Compound	Symmetry	System	Functional	Remark	Result
La2Au4Ga3Si	C222	In substituting for Au (site 1 of 3), 1 in 12	r2SCAN meta-GGA	-	unit-cell parameter a 6.298 angstrom; unit-cell edge length b 6.301 angstrom; unit cell dimension c 10.44 angstrom; ⟨d$_{NN}$⟩ (dopant site, 4-fold coordination) 2.751 angstrom; volumetric strain based on volume per atom 0.713 %
La$_2$Cu$_2$Al$_5$Ga	Amm2, No. 38	-	MACE-MPA-0 (machine-learned potential)	-	shear sound speed (polycrystalline) 3.152 km/s; Debye temperature from elastic wave velocities 385.1 K
RhNiAl2	-	(110) film, about 12 Å thick	HSE06 hybrid DFT	-	calculated VBM–CBM gap 0.00 eV
Y$_2$PdPtAs$_2$	Pmc2$_1$, No. 26	-	MACE-MPA-0 (machine-learned potential)	-	heat of formation -1.20 eV atom⁻¹
PbCdSn2Te4	P-1	-	HSE06 hybrid DFT	doubtful: the cell's symmetry or starting geometry may have kept it from a lower structure	calculated largest energy gap near the Fermi level 0.322 eV; calculated electronic gap between occupied and empty levels 0.322 eV
(10$\bar{1}$1) NiCu surface	R$\bar{3}$m, No. 166	8.5 Å slab	PET-OMat-S (machine-learned potential)	-	surface energy σ 1.91 J/m2
(001) Mn$_3$Co$_2$ surface	C2/c, No. 15	11.7 Å slab	DFT (PBEsol)	doubtful	average DOS within approximately ±0.2 eV of the Fermi level 1.310 states/eV per atom; spin polarisation near the Fermi level -3.66 %; maximum site-projected spin moment 3.146 μ_B
V$_3$WMn$_4$	Pmmm, No. 47	-	rMS-RPBEl	-	calculated VBM–CBM gap 0.00 eV
Ba4ZnIn2	I4/mmm	Al substituting for In, 1 in 8	HSE06 hybrid DFT	-	substitutional energy 0.81 eV
(100) Au$_6$Ag$_2$Zn$_3$ surface	C2/m, No. 12	9.2 Å slab	SG4	doubtful	average DOS within approximately ±0.2 eV of the Fermi level 0.354 states/eV per atom
tetragonal Cu2InMnSe4	I-42m, No. 121	Ti_Mn defect, 1 of 4 replaced	DFT-LDA	doubtful: it includes the strain energy of another functional's geometry	substitutional energy -2.12 eV
Hf$_3$Ta$_3$NbC$_7$	P1, No. 1	neutral V$_\text{Ta}$ (site 3 of 3), supercell of 28 atoms	rMS-RPBEl	-	average DOS within approximately ±0.4 eV of the Fermi level 0.223 states/eV per atom